First-principles data

[PBEsol] perovskite SrTiO3 with 2 Na for Sr and 2 Nb for Ti in 8 formula units, one quasi-random cell, stress-free (remark: not checked against measurements): formation energy relative to 0.75 perovskite SrTiO₃ + 0.25 perovskite NaNbO₃ = 38.2 meV per formula unit